{"compound": "sphalerite zinc selenide", "system": "H(i), most stable geometry for each charge state", "method": "DD-r2SCAN", "remark": "not checked against measurements", "relaxation volume (charge -1, Fermi level at the valence band top) [Å³]": 4.0, "relaxation volume (charge -1, Fermi level at the conduction band bottom) [Å³]": -7.3, "slope of the formation energy with tensile biaxial strain in the (001) plane (charge -1, Fermi level at the valence band top, minimum over orientations) [meV/%]": -17, "slope of the formation energy with tensile biaxial strain in the (001) plane (charge -1, Fermi level at the valence band top, maximum over orientations) [meV/%]": -7, "slope of the formation energy with tensile strain under uniaxial stress along [110] (charge -1, Fermi level at the valence band top, minimum over orientations) [meV/%]": -17, "slope of the formation energy with tensile strain under uniaxial stress along [110] (charge -1, Fermi level at the valence band top, maximum over orientations) [meV/%]": 10}
{"compound": "monoclinic hafnium oxide", "space_group": "P2_1/c", "system": "Cu(Hf), most stable geometry for each charge state", "method": "HSE06", "remark": "not checked against measurements", "relaxation volume (charge -3, Fermi level at the valence band top) [Å³]": 8.6, "relaxation volume (charge -3, Fermi level at the conduction band bottom) [Å³]": 8.4, "slope of the formation energy with tensile biaxial strain in the (001) plane (charge -3, Fermi level at the valence band top) [meV/%]": -234, "slope of the formation energy with tensile strain under uniaxial stress along [100] (charge -3, Fermi level at the valence band top) [meV/%]": -156}
{"compound": "MgO", "space_group": "Fm-3m", "system": "Pb on Mg's site, in its lowest form at each charge", "method": "DD-r2SCAN", "remark": "not checked against measurements", "relaxation volume (charge +2, Fermi level at the valence band top) [Å³]": 12.3, "relaxation volume (charge +2, Fermi level at the conduction band bottom) [Å³]": 33.0, "slope of the formation energy with tensile biaxial strain in the (001) plane (charge +2, Fermi level at the valence band top) [meV/%]": -194, "slope of the formation energy with tensile strain under uniaxial stress along [110] (charge +2, Fermi level at the valence band top) [meV/%]": -91}
{"compound": "fcc iridium", "space_group": "Fm-3m", "system": "In(Ir)-V(Ir) associate, at the energy minimum of the migration path", "method": "r2SCAN", "remark": "the same calculation in PBEsol missed its lab check", "relaxation volume [Å³]": -0.5}
{"compound": "theta-alumina", "system": "Hf(Al), most stable geometry for each charge state", "method": "DD-r2SCAN", "remark": "not checked against measurements", "relaxation volume (charge 0) [Å³]": 11.9}
{"compound": "Cu", "space_group": "Fm-3m", "system": "Al on Cu's site next to a vacancy of Cu, in the lowest form on its migration path", "method": "r2SCAN", "remark": "a rival form or path lies close; the same calculation in PBEsol missed its lab check", "relaxation volume [Å³]": -1.5}
{"compound": "CaF2-type cobalt disilicide", "system": "Ta(Co)-V(Co) associate, at the energy minimum of the migration path", "method": "r2SCAN", "remark": "not checked against measurements", "relaxation volume [Å³]": 9.8}
{"compound": "IGZO", "space_group": "P2/m", "system": "Sn(Ga)-V(Ga) associate, cation-ordered structure, lowest-energy configuration for each charge state", "method": "HSE06", "remark": "not checked against measurements", "relaxation volume (charge -2, Fermi level at the valence band top) [Å³]": 12.2, "relaxation volume (charge -2, Fermi level at the conduction band bottom) [Å³]": 4.8, "slope of the formation energy with tensile biaxial strain in the (001) plane (charge -2, Fermi level at the valence band top) [meV/%]": -248, "slope of the formation energy with tensile strain under uniaxial stress along [100] (charge -2, Fermi level at the valence band top) [meV/%]": -40}
{"compound": "diamond cubic Si", "space_group": "Fd-3m", "system": "Ga on Si's site next to interstitial Cu, in its lowest form at each charge", "method": "DD-r2SCAN", "relaxation volume (charge 0) [Å³]": 7.6, "slope of the formation energy with tensile biaxial strain in the (001) plane (charge 0) [meV/%]": -60, "slope of the formation energy with tensile strain under uniaxial stress along [110] (charge 0, minimum over orientations) [meV/%]": -32, "slope of the formation energy with tensile strain under uniaxial stress along [110] (charge 0, maximum over orientations) [meV/%]": -24}
{"compound": "MnP-type NiSi", "space_group": "Pnma", "system": "vacancy of Si", "method": "r2SCAN", "remark": "not checked against measurements", "relaxation volume [Å³]": -4.2, "slope of the formation energy with tensile biaxial strain in the (001) plane [meV/%]": 151, "slope of the formation energy with tensile strain under uniaxial stress along [100] [meV/%]": -1}
{"compound": "bixbyite indium oxide", "system": "Mn(In), most stable geometry for each charge state", "method": "HSE06", "remark": "not checked against measurements", "relaxation volume (charge +1, Fermi level at the valence band top) [Å³]": -10.7, "relaxation volume (charge +1, Fermi level at the conduction band bottom) [Å³]": -4.7}
{"compound": "β-silicon nitride", "space_group": "P6_3/m", "system": "P(Si)-V(N) associate, most stable geometry for each charge state", "method": "r2SCAN", "remark": "not checked against measurements", "relaxation volume (charge 0) [Å³]": -3.5, "slope of the formation energy with tensile biaxial strain in the (001) plane (charge 0) [meV/%]": 222, "slope of the formation energy with tensile strain under uniaxial stress along [100] (charge 0, minimum over orientations) [meV/%]": 27, "slope of the formation energy with tensile strain under uniaxial stress along [100] (charge 0, maximum over orientations) [meV/%]": 97}
{"compound": "wurtzite gallium nitride", "system": "Ge(Ga)-V(N) associate, most stable geometry for each charge state", "method": "r2SCAN", "remark": "the pair may not be bound; not checked against measurements", "relaxation volume (charge +2, Fermi level at the valence band top) [Å³]": 1.8, "relaxation volume (charge +2, Fermi level at the conduction band bottom) [Å³]": 13.2, "slope of the formation energy with tensile biaxial strain in the (001) plane (charge +2, Fermi level at the valence band top) [meV/%]": -80, "slope of the formation energy with tensile strain under uniaxial stress along [100] (charge +2, Fermi level at the valence band top, minimum over orientations) [meV/%]": -34, "slope of the formation energy with tensile strain under uniaxial stress along [100] (charge +2, Fermi level at the valence band top, maximum over orientations) [meV/%]": -23}
{"compound": "disilicon dinitride oxide", "space_group": "Cmc2_1", "system": "Cu(i), at the energy minimum of the migration path", "method": "r2SCAN", "remark": "not checked against measurements", "relaxation volume (charge +1, Fermi level at the valence band top) [Å³]": -8.6, "relaxation volume (charge +1, Fermi level at the conduction band bottom) [Å³]": 2.1}
{"compound": "α-MoSi2", "space_group": "I4/mmm", "system": "Ag on Mo's site", "method": "PBEsol", "remark": "not checked against measurements", "relaxation volume [Å³]": 5.7, "slope of the formation energy with tensile biaxial strain in the (001) plane [meV/%]": -162, "slope of the formation energy with tensile strain under uniaxial stress along [100] [meV/%]": -60}
{"compound": "titanium disilicide", "space_group": "Fddd", "system": "Sn(Si), a < b < c", "method": "r2SCAN", "relaxation volume (192-site supercell) [Å³]": 10.8, "distance from the defect atom to the nearest Ti atom [Å]": 2.64, "Bader charge of the Sn defect atom [e]": -0.29}
{"compound": "B1 titanium carbide", "system": "O(C)-V(C) associate, at the energy minimum of the migration path", "method": "r2SCAN", "remark": "a rival form or path lies close; not checked against measurements", "relaxation volume [Å³]": -0.2}
{"compound": "quartz (silica)", "space_group": "P3_221", "system": "H(i), most stable geometry for each charge state", "method": "HSE06", "remark": "not checked against measurements", "relaxation volume (charge -1, Fermi level at the valence band top) [Å³]": 19.4, "relaxation volume (charge -1, Fermi level at the conduction band bottom) [Å³]": 2.6, "slope of the formation energy with tensile biaxial strain in the (001) plane (charge -1, Fermi level at the valence band top) [meV/%]": -68, "slope of the formation energy with tensile strain under uniaxial stress along [100] (charge -1, Fermi level at the valence band top, minimum over orientations) [meV/%]": -70, "slope of the formation energy with tensile strain under uniaxial stress along [100] (charge -1, Fermi level at the valence band top, maximum over orientations) [meV/%]": -7}
{"compound": "Al4Ca", "space_group": "I4/mmm", "system": "V(Al), 4-fold site with point symmetry -4m2", "method": "r2SCAN", "relaxation volume (125-site supercell) [Å³]": -22.1}
{"compound": "4H-silicon carbide", "system": "B(C)-B(C) associate, most stable geometry for each charge state", "method": "DD-r2SCAN", "remark": "not checked against measurements", "relaxation volume (charge +1, Fermi level at the valence band top) [Å³]": 8.7, "relaxation volume (charge +1, Fermi level at the conduction band bottom) [Å³]": 9.2, "slope of the formation energy with tensile biaxial strain in the (001) plane (charge +1, Fermi level at the valence band top) [meV/%]": -115, "slope of the formation energy with tensile strain under uniaxial stress along [100] (charge +1, Fermi level at the valence band top, minimum over orientations) [meV/%]": -101, "slope of the formation energy with tensile strain under uniaxial stress along [100] (charge +1, Fermi level at the valence band top, maximum over orientations) [meV/%]": 64}
{"compound": "diamond-cubic Ge", "space_group": "Fd-3m", "system": "C on Ge's site next to interstitial H, in its lowest form at each charge", "method": "HSE06", "relaxation volume (charge 0) [Å³]": -10.6, "slope of the formation energy with tensile biaxial strain in the (001) plane (charge 0) [meV/%]": 62, "slope of the formation energy with tensile strain under uniaxial stress along [110] (charge 0, minimum over orientations) [meV/%]": -22, "slope of the formation energy with tensile strain under uniaxial stress along [110] (charge 0, maximum over orientations) [meV/%]": 83}
{"compound": "fcc silver", "system": "Rh(Ag)", "method": "RPBE", "remark": "the same calculation in PBEsol missed its lab check", "relaxation volume [Å³]": -6.1, "slope of the formation energy with tensile biaxial strain in the (111) plane [meV/%]": 32, "slope of the formation energy with tensile strain under uniaxial stress along [100] [meV/%]": 5}
{"compound": "hexagonal lanthanum oxide", "system": "Sr(La), most stable geometry for each charge state", "method": "r2SCAN", "remark": "not checked against measurements", "relaxation volume (charge -1, Fermi level at the valence band top) [Å³]": 1.5, "relaxation volume (charge -1, Fermi level at the conduction band bottom) [Å³]": 1.2, "slope of the formation energy with tensile biaxial strain in the (001) plane (charge -1, Fermi level at the valence band top) [meV/%]": -62, "slope of the formation energy with tensile strain under uniaxial stress along [100] (charge -1, Fermi level at the valence band top) [meV/%]": -12}
{"compound": "rutile tin dioxide", "space_group": "P4_2/mnm", "system": "Mn(Sn), most stable geometry for each charge state", "method": "HSE06", "remark": "not checked against measurements", "relaxation volume (charge 0) [Å³]": -8.8}